Computed values

BeSe (110)/PbSe (100), lattice match 3
functional: r2SCAN+rVV10 with HSE06 band edges
VBO (BeSe − PbSe): -2.00 eV
CBO (BeSe − PbSe): 1.03 eV

Fm-3m NbN(100) on Fm-3m Au(100)
functional: r2SCAN+rVV10
work of separation: 1.87 J/m2
d_min (film–substrate): 2.50 Å
Φ(NbN) − Φ(Au): -1.86 eV